transition-state theory on r²SCAN+rVV10 gives the reaction Si-O + CH3OH → Si-OCH3 + H-O of one molecule with one Si-O bond in organosilicate glass (SiCOH) with CH3/Si = 2/3 (Si27C18O45H54 model) (one bond chosen as representative, 1.62 Å long, coordination 4 O at the attacked Si and 2 Si at the leaving O, angle at that O 139°) (remark: not checked against measurements; the glass is a bond-switching model; may be several orders of magnitude too high; no tunnelling or back reaction) a common logarithm of the rate constant in s⁻¹ at T = 25 °C, given a molecule neighboring the bond of -17.6 and a lg r at 25 °C (reaction frequency r per bond in s⁻¹, gas uptake equilibrated at 1 bar) of -18.0.
r²SCAN+rVV10 + harmonic transition-state theory on rescaled rev-vdW-DF2 geometries and vibrations predicts that N migration at Pt(111) (toward the bulk) (2.1 nitrogen atoms nm⁻², surface to subsurface (depth ≤ 2.15 Å), most stable site in each region) has a log₁₀ rate constant (s⁻¹) at 200 °C of 3.5, a log₁₀ rate constant (s⁻¹) at 300 °C of 5.2 and a log₁₀ rate constant (s⁻¹) at 400 °C of 6.3.
transition-state theory on CCSD(T)//PBE0-D3(BJ) with Lindemann falloff gives the gas-phase reaction CH2CHOH → C2H2 + H2O (remark: the same calculation in ωB97M-V missed its lab check on main-group rates) a base-10 logarithm of the reaction rate constant in s⁻¹ at 300 °C in N2 at 100 Pa of -16.5.
transition-state theory on PBE0-D3(BJ) with Lindemann falloff predicts that the gas-phase reaction Al(CH3CH(CH3)O)I2 → AlHI2 + CH3C(CH3)O (remark: the same calculation in ωB97M-V missed its lab check on main-group rates; the saddle lies below the separated products) has a base-10 logarithm of the reaction rate constant in s⁻¹ at 300 °C in N2 at 100 Pa of 2.0.
transition-state theory on r²SCAN+rVV10 predicts that the reaction Si-C + HBr → Si-Br + H-C of one molecule with one Si-C bond in amorphous SiCN:H dielectric whose H atomic fraction is 39% (represented by Si36N22C28H54) (one typical bond, r = 1.87 Å, θ(Si–C–X) = 105°/113°/117°, nearest neighbors of attacked Si: 1 N and 3 C, of leaving C: 2 H and 2 Si) (remark: not checked against measurements; the glass is a bond-switching model; other bonds change too; may be several orders of magnitude too high; the highest of 2 saddles; no tunnelling or back reaction) has a common logarithm of the rate constant in s⁻¹ at T = 25 °C, given a molecule neighboring the bond of -29.6 and a lg r at 25 °C (reaction frequency r per bond in s⁻¹, gas uptake equilibrated at 1 bar) of -29.8.
r²SCAN+rVV10 + harmonic transition-state theory on rescaled rev-vdW-DF2 geometries and vibrations predicts that outward diffusion of H at the stepped Mo(321) surface (1.8 H atoms/nm², from its most stable site 2.15 to 4.3 Å deep to that up to 2.15 Å deep, no tunneling) has a log₁₀ rate constant (s⁻¹) at 200 °C of 10.7, a log₁₀ rate constant (s⁻¹) at 300 °C of 11.1 and a log₁₀ rate constant (s⁻¹) at 400 °C of 11.5.
transition-state theory on r²SCAN+rVV10 predicts that the reaction Si-F + H2O → Si-OH + HF of one molecule with one Si-F bond in fluorosilicate glass (SiOF) with 7% F (modelled as Si36F8O68) (at one 1.58 Å bond picked as typical, with the attacked Si bonded to F at 1.58, O at 1.60, O at 1.60 and O at 1.63 Å, and the leaving F to 1 Si) (remark: not checked against measurements; the glass is a bond-switching model; may be several orders of magnitude too high; no tunnelling or back reaction) has a common logarithm of the rate constant in s⁻¹ at T = 25 °C, given a molecule neighboring the bond of -10.7 and a lg r at 25 °C (reaction frequency r per bond in s⁻¹, gas uptake equilibrated at 1 bar) of -10.7.
rev-vdW-DF2 + harmonic transition-state theory predicts that H diffusion into the Si-terminated (112) surface of tetragonal MoSi2 (1.2 × 10¹⁴ H atoms/cm², from the preferred subsurface site in the top 2.15 Å to the preferred site 2.15–4.3 Å deep, tunneling not included) (remark: not checked against measurements) has a log₁₀ rate constant (s⁻¹) at 200 °C of 9.9, a log₁₀ rate constant (s⁻¹) at 300 °C of 10.5 and a log₁₀ rate constant (s⁻¹) at 400 °C of 10.9.
transition-state theory on r²SCAN-D4//PBE0-D3(BJ) with Lindemann falloff predicts that the gas-phase reaction CH3NHCH2CH2N(CH3)CH3 → CH3N(CH3)CH2CH2NCH2 + H2 (remark: the same calculation in ωB97M-V missed its lab check on main-group rates) has a base-10 logarithm of the reaction rate constant in s⁻¹ at 300 °C in N2 at 100 Pa of -11.7.
transition-state theory on r²SCAN+rVV10 gives the reaction Hf-O + NH3 → Hf-NH2 + H-O of one molecule with one Hf-O bond in a-HfSiO4 (one typical site: 2.11 Å bond, attacked Hf with 6 O neighbors, leaving O with 1 Si and 2 Hf neighbors, angles to the bond 92° and 135°) (remark: not checked against measurements; a learned potential made the glass; other bonds change too; may be several orders of magnitude too high; the search is unsure in glasses with a metal; the attacked bond doesn't fully break; no tunnelling or back reaction) a common logarithm of the rate constant in s⁻¹ at T = 25 °C, given a molecule neighboring the bond of -17.9 and a lg r at 25 °C (reaction frequency r per bond in s⁻¹, gas uptake equilibrated at 1 bar) of -21.6.
rev-vdW-DF2 + harmonic transition-state theory predicts that inward diffusion of H at the Ru/Si-terminated CsCl-type RuSi(110) surface (1.4 H atoms/nm², from its most stable site on the surface to that up to 2.15 Å deep, no tunneling) (remark: not checked against measurements) has a log₁₀ rate constant (s⁻¹) at 200 °C of 1.2, a log₁₀ rate constant (s⁻¹) at 300 °C of 3.3 and a log₁₀ rate constant (s⁻¹) at 400 °C of 4.7.
transition-state theory on ωB97M(2)//PBE0-D3(BJ) with Lindemann falloff predicts that the gas-phase reaction SiH3N(C(CH3)(NCH(CH3)2))(CH(CH3)2) → CH3CH(CH3)NC(CH3)NC(CH3)CH3 + SiH4 (remark: the same calculation in ωB97M-V missed its lab check on main-group rates) has a base-10 logarithm of the reaction rate constant in s⁻¹ at 300 °C in N2 at 100 Pa of -8.6.